Computed values

[PBEsol] Al4 As4 Ga1 In1 P2 (No. 8): Vickers hardness (empirical estimate) = 5.957 GPa, longitudinal speed of sound in a polycrystal = 5.628 km/s, transverse speed of sound in a polycrystal = 3.154 km/s, elastic Debye temperature = 368.4 K
[PBEsol] Al2 As6 Ga1 In3 (No. 8): Vickers hardness (empirical estimate) = 4.966 GPa, longitudinal speed of sound in a polycrystal = 4.639 km/s, transverse speed of sound in a polycrystal = 2.563 km/s, elastic Debye temperature = 289.4 K